Simulation summary

Compound & Case & Method & Remark & Result \\
\hline
a-In–Ga–Zn–O with cation ratio In:Ga:Zn = 5:1:3 & In atom (bonded to 6 O; 3.83 Å from the defect) at an O vacancy holding one H (charge -1; as H on metal; the missing O was bonded to 1 Ga and 2 Zn; nearest metals Zn at 2.0 Å, Zn at 2.0 Å, Ga at 2.1 Å, In at 2.6 Å and Ga at 3.3 Å) & HSE06 on r2SCAN geometries & such values missed their lab check, which had only other elements; a learned potential made the glass; metals trap two of the electrons, and in HSE06 such forms are almost never as stable as charge +1 & QCC C_Q for In-115 133 MHz \\
InGaZnO4 with an amorphous structure & In atom (bonded to 5 O; to 4 O without the defect; 3.84 Å from the defect) at an O vacancy holding two H (charge 0; as two H on metals; the missing O was bonded to 3 In and 1 Zn; nearest metals Zn at 1.9 Å, In at 2.2 Å, In at 2.2 Å, In at 2.3 Å and Zn at 3.0 Å) & r²SCAN & such values missed their lab check, which had only other elements; a learned potential made the glass; the sign means little, as η is near 1 & QCC C_Q for In-115 -268 MHz; η (EFG) 0.98 \\
a-In–Ga–Zn–O with cation ratio In:Ga:Zn = 10:1:1 & In atom (bonded to 5 O and 1 H; to 6 O without the defect; 2.21 Å from the defect) at an O vacancy holding one H (charge -1; as H on metal; the missing O was bonded to 4 In; nearest metals In at 2.2 Å, In at 2.2 Å, In at 2.2 Å, In at 2.3 Å and In at 3.6 Å) & HSE06 on r2SCAN geometries & such values missed their lab check, which had only other elements; a learned potential made the glass; it may ionize in a larger cell; metals trap two of the electrons, and in HSE06 such forms are almost never as stable as charge +1; the sign means little, as η is near 1 & QCC C_Q for In-115 -240 MHz \\
amorphous In-Ga-Zn oxide (In:Ga:Zn = 2:1:1) & In atom (bonded to 6 O; to 5 O without the defect; 3.77 Å from the defect) at interstitial H (charge -1; as H on metal; nearest metals In at 1.8 Å, In at 1.9 Å, Ga at 2.8 Å, In at 3.4 Å and Ga at 3.5 Å) & HSE06 on r2SCAN geometries & such values missed their lab check, which had only other elements; a learned potential made the glass; usually not the lowest form at this charge & QCC C_Q for In-115 264 MHz \\
amorphous In-Ga-Zn oxide (In:Ga:Zn = 1:3:2) & In atom (bonded to 5 O at 2.09 to 2.23 Å), defect-free, quenched sample 3 & HSE06 on r2SCAN geometries & such values missed their lab check, which had only other elements; a learned potential made the glass & QCC C_Q for In-115 -126 MHz \\
non-crystalline In-Zn oxide of metal composition In:Zn = 2:1 & In atom (bonded to 5 O at 2.04 to 2.33 Å), defect-free, quenched sample 1 & HSE06 on r2SCAN geometries & such values missed their lab check, which had only other elements; a learned potential made the glass & QCC C_Q for In-115 -175 MHz \\
a-In–Ga–Zn–O with cation ratio In:Ga:Zn = 3:1:1 & In atom (bonded to 5 O at 2.06 to 2.32 Å), defect-free, quenched sample 1 & r2SCAN with semicore states & such values missed their lab check, which had only other elements; a learned potential made the glass; the sign means little, as η is near 1 & QCC C_Q for In-115 -240 MHz \\
amorphous In-Ga-Zn oxide (In:Ga:Zn = 3:2:1) & In atom (bonded to 6 O at 2.00 to 2.41 Å), defect-free, quenched sample 1 & LAK on r2SCAN geometries & such values missed their lab check, which had only other elements; a learned potential made the glass; the sign means little, as η is near 1 & QCC C_Q for In-115 161 MHz \\
a-In–Ga–Zn–O with cation ratio In:Ga:Zn = 1:2:1 & In atom (bonded to 6 O; 3.74 Å from the defect) at an O vacancy (charge +2; the missing O was bonded to 3 Ga; nearest metals Ga at 2.0 Å, Ga at 2.1 Å, Ga at 2.2 Å, Zn at 2.7 Å and Zn at 3.1 Å) & LAK on r2SCAN geometries & such values missed their lab check, which had only other elements; a learned potential made the glass & QCC C_Q for In-115 176 MHz \\
non-crystalline In-Ga oxide of metal composition In:Ga = 1:1 & In atom (bonded to 6 O; 3.97 Å from the defect) at an O vacancy holding one H (charge -1; as H on metal; the missing O was bonded to 3 In; nearest metals In at 1.7 Å, In at 1.9 Å, In at 2.4 Å, Ga at 3.4 Å and In at 3.4 Å) & LAK on r2SCAN geometries & such values missed their lab check, which had only other elements; a learned potential made the glass; metals trap two of the electrons, and in HSE06 such forms are almost never as stable as charge +1 & QCC C_Q for In-115 218 MHz \\
a-In–Ga–Zn–O with cation ratio In:Ga:Zn = 5:1:6 & In atom (bonded to 5 O; 3.66 Å from the defect) at an O vacancy holding two H (charge +2; as one H on metal and a hydroxyl; the missing O was bonded to 3 In; nearest metals In at 2.0 Å, In at 2.3 Å, In at 2.6 Å, In at 2.9 Å and In at 3.3 Å) & r²SCAN & such values missed their lab check, which had only other elements; a learned potential made the glass & QCC C_Q for In-115 -225 MHz; η (EFG) 0.74 \\
In2O3 with an amorphous structure & In atom (bonded to 6 O; 3.74 Å from the defect) at an O vacancy holding one H (charge +1; as H on metal; the missing O was bonded to 3 In; nearest metals In at 1.9 Å, In at 2.0 Å, In at 2.9 Å, In at 3.6 Å and In at 3.7 Å) & r²SCAN & such values missed their lab check, which had only other elements; a learned potential made the glass & QCC C_Q for In-115 113 MHz; η (EFG) 0.24 \\
a-In–Ga–Zn–O with cation ratio In:Ga:Zn = 4:1:1 & In atom (bonded to 6 O; 2.68 Å from the defect) at an O vacancy holding two H (charge +2; as one H on metal and a hydroxyl; the missing O was bonded to 4 In; nearest metals In at 2.1 Å, In at 2.2 Å, In at 2.3 Å, In at 2.7 Å and In at 3.6 Å) & LAK on r2SCAN geometries & such values missed their lab check, which had only other elements; a learned potential made the glass; includes a lasting rearrangement of the glass & QCC C_Q for In-115 -180 MHz \\
non-crystalline In-Ga oxide of metal composition In:Ga = 3:1 & In atom (neighbours O at 2.13, 2.14, 2.16 and 2.18 Å; H at 1.77 Å; nearest metal In at 3.18 Å; 1.77 Å from the defect) at interstitial H (charge -1; as H on metal; nearest metals In at 1.8 Å, In at 2.0 Å, Ga at 3.3 Å, Ga at 3.4 Å and Ga at 3.5 Å) & HSE06 on r2SCAN geometries & such values missed their lab check, which had only other elements; a learned potential made the glass; usually not the lowest form at this charge; includes a lasting rearrangement of the glass & QCC C_Q for In-115 -256 MHz; η (EFG) 0.20 \\
amorphous In-Ga-Zn oxide (In:Ga:Zn = 2:3:1) & In atom (bonded to 6 O at 2.08 to 2.30 Å), defect-free, quenched sample 1 & r²SCAN & such values missed their lab check, which had only other elements; a learned potential made the glass & QCC C_Q for In-115 -273 MHz; η (EFG) 0.40 \\
a-In–Ga–Zn–O with cation ratio In:Ga:Zn = 1:1:2 & In atom (bonded to 4 O and 1 H; to 4 O without the defect; 1.97 Å from the defect) at interstitial H (charge -1; as H on metal; nearest metals Zn at 1.7 Å, In at 2.0 Å, Zn at 2.5 Å, Ga at 3.1 Å and Zn at 3.1 Å) & r²SCAN & such values missed their lab check, which had only other elements; a learned potential made the glass; usually not the lowest form at this charge; the sign means little, as η is near 1 & QCC C_Q for In-115 206 MHz; η (EFG) 0.95 \\